Calculated properties

formula  case  functional  Cu 2p3/2 core-electron binding energy (CEBE) from E_F on a scale anchored to one measured line [eV]  ΔE_B(Cu 2p3/2) relative to the substrate line [eV]
clean (111) surface of copper  surface Cu atom (bonded to 9 Cu, and to Cl of the adsorbate; level with the adsorbate-free surface's top heavy atom; one of 3 alike) beside adsorbed atomic Cl, coverage 1.14 × 10¹⁴ cm⁻²  PBEsol ΔSCF on r2SCAN+rVV10 geometries  932.58  -0.23